DFT results

[r2SCAN+SOC] (010)-oriented orthorhombic CaMg5Ga2 surface (Immm, No. 71), 12.6 Å film (remark: doubtful): average DOS within approximately ±0.2 eV of the Fermi level = 0.388 states/eV per atom
[r²SCAN] rhombohedral In7AlAs8 (R3m, No. 160), neutral Va_As center (site 4 of 8), 48-atom cell: average displacement of first-nearest-neighbor atoms away from the defect site = -0.340 Å, maximum displacement of a host atom from its unrelaxed position = 0.440 Å
[GGA-PBEsol] (10-10)-oriented hexagonal TiNb2Zn6 surface (P6/mmm, No. 191), 6.3 Å film: work function φ = 4.9 eV
[GGA-PBEsol] triclinic MgAg8Sn2 (P-1, No. 2), neutral Va_Ag center (site 1 of 4), 33-atom cell, from the pure elements: ΔE_f = 0.6 eV
[HSE] (10-10)-oriented hexagonal Y3NiIn2Ga3 surface (P-62m, No. 189), 18.4 Å film: average DOS within approximately ±0.2 eV of the Fermi level = 0.367 states/eV per atom
[GGA-PBEsol] cubic Mg2LaAg (F-43m, No. 216), neutral Mg_La center, 64-atom cell, from the pure elements: ΔE_f = 1.2 eV
[r2SCAN+SOC] Ca2Pd3AuAl4 (P-4m2): average DOS within approximately ±0.4 eV of the Fermi level = 0.466 states/eV per atom
[HSE] tetragonal Ti2W (I4/mmm, No. 139), neutral Va_W center, 27-atom cell: average DOS within approximately ±0.4 eV of the Fermi level = 1.131 states/eV per atom
[r²SCAN] HfTi2SiO8 (P2/m), neutral O vacancy (next to 2 Hf and 1 Ti), 48-atom cell: net spin magnetization integrated over the cell = 0.000 Bohr magnetons, maximum local spin moment = 0.267 Bohr magnetons
[GGA-PBEsol] tetragonal FeBi2O6 (P42/mnm, No. 136), As_Bi center, 1 in 8: average DOS within approximately ±0.4 eV of the Fermi level = 0.331 states/eV per atom, degree of spin polarisation around E_F = -8.20 %, net spin magnetization integrated over the cell = 9.942 Bohr magnetons, maximum local spin moment = 2.776 Bohr magnetons
[r²SCAN] tetragonal Sr2MgGa3Sn4 (P-4m2, No. 115), neutral Sr_Sn center (site 2 of 3), 30-atom cell, from the pure elements: ΔE_f = 0.0 eV
[MACE-MPA-0 (machine-learned potential)] NbNiCuAl (I-4m2): longitudinal acoustic velocity (polycrystalline average) = 5.825 km/s, polycrystalline shear wave velocity = 2.735 km/s, Debye temperature Θ_D from the average sound velocity = 382.3 K
[r²SCAN] tetragonal YbMnSb2 (P4/nmm, No. 129), Mo_Mn center, 1 in 8 (remark: doubtful: the moment doesn't fit the electron count, so bands are partly filled on this k-mesh): net spin magnetization integrated over the cell = 1.444 Bohr magnetons, maximum local spin moment = 4.115 Bohr magnetons
[GGA-PBEsol] MnCo2Ge (Fm-3m), Ti substituting for Co, 1 in 16 (remark: doubtful): length of lattice vector a = 5.680 Å, ⟨d_NN⟩ (dopant site, 8-fold coordination) = 2.515 Å, ΔV/V (per-atom volumes) = 1.425 %
[HSE] Sr3Gd4O9 (R3): calculated largest spacing between adjacent energy levels near the Fermi level = 4.613 eV, calculated E_LUMO − E_HOMO = 4.613 eV, maximum local spin moment = 6.920 Bohr magnetons
[r2SCAN+SOC] L12 Pt3Sn (Pm-3m), (111) surface, 9.3 Å film: specific surface energy = 1.4 J m-2